First-principles data

Crystal & Case & Theory & Remark & Result \\
\hline
anatase polymorph of TiO$_{2}$ & (001) film coherently strained by +1% in plane, I41/amd, undistorted anatase frame with a ≤ b, monodomain at 0 K and fixed strain & DFT (LDA) & the same calculation in r2SCAN+rVV10 missed its lab check & secant permittivity along the film normal between ±1 MV/cm 27.1; out-of-plane polarization change ΔP$_{⊥}$ under an applied field of 1 MV/cm 2.31 μC/cm2; stored energy density at an out-of-plane field of 1 MV/cm 1.15 J/cm³ \\
Ce-doped rutile TiO$_{2}$ (3 Ce replacing Ti in 8 formula units) & one quasi-random cell, stress-free, space group C2, the ideal rutile cell's axes a ≤ b, single domain at 0 K and fixed strain & r2SCAN+rVV10 with PBEsol's Born charges and ε∞ & this method missed its lab check; the cell is polar, so this may be a frozen ferroelectric's response; undoped rutile TiO2 comes out much too soft & c-axis relative permittivity between −1 and +1 MV/cm 55.3; electric-field-induced polarisation in the c direction at 1 MV/cm 4.81 μC/cm2; W$_{st}$ (1 MV/cm, E ∥ c) 2.40 J/cm³ \\
perovskite-type BaTiO$_{3}$ & (001) film at +3% biaxial strain, space group Amm2, pseudocubic axes a ≤ b, single domain at 0 K and fixed strain & DFT (LDA) & the same calculation in r2SCAN+rVV10 missed its lab check; the cell is polar, so this may be a frozen ferroelectric's response & secant permittivity along the film normal between ±1 MV/cm 64.9; out-of-plane polarization change ΔP$_{⊥}$ under an applied field of 1 MV/cm 5.66 μC/cm2; stored energy density at an out-of-plane field of 1 MV/cm 2.79 J/cm³ \\
B1 MgO with 4 substitutional Be on the Mg sublattice per 16-formula-unit supercell & one quasi-random cell, (111) film at +1% biaxial strain, space group P1, pseudocubic axes a ≤ b ≤ c, single domain at 0 K and fixed strain & r2SCAN+rVV10 with PBEsol's Born charges and ε∞ & not checked against measurements; for one orientation of the dopants; r2SCAN+rVV10 misses the rise in permittivity seen in real (Be,Mg)O films & secant permittivity along the film normal between ±1 MV/cm 9.31; out-of-plane polarization change ΔP$_{⊥}$ under an applied field of 1 MV/cm 0.74 μC/cm2; stored energy density at an out-of-plane field of 1 MV/cm 0.37 J/cm³ \\